Computed values

ordered Ta₀.₅Nb₀.₅N (space group Pm), +1% uniaxial strain along [100]; rev-vdW-DF2; D(E) averaged from about 0.4 eV below to about 0.4 eV above E_F 0.136 states/eV per atom
PbRu₃O₈ (space group C2/m), -1% uniaxial strain along [001]; DFT-r2SCAN; D(E) averaged from about 0.4 eV below to about 0.4 eV above E_F 0.549 states/eV per atom
TaNb2N3 (space group Pmn21), +1.6% biaxial strain in the (001) plane; revTPSS; D(E) averaged from about 0.4 eV below to about 0.4 eV above E_F 0.090 states/eV per atom
PdNi₂GeSi₂ (space group P4mm), at 4 GPa; DFT-PBE; D(E) averaged from about 0.4 eV below to about 0.4 eV above E_F 0.289 states/eV per atom